DFT results

We ran transition-state theory on optB88-vdW//r2SCAN+rVV10 on tetrakis(dimethylamido)zirconium adsorbed on a full inhibitor layer of (dimethylamino)trimethylsilane (bound by SiMe3(NMe2) + H* → SiC3H9* + C2H7N; 2.8 per nm²), less one molecule per cell, on a-SiO2 with an OH site density of 4.1 sites/nm² (1.45 nm² periodic slab, gas held at 10 Pa) (remark: not checked against measurements; one patch of a glass that a learned potential made; the slab has a lower form; with estimated vibrations) and found that its log10 of the equilibrium site occupancy (fraction of sites) by the intact molecule at 250 °C, neglecting reactions is -5.9.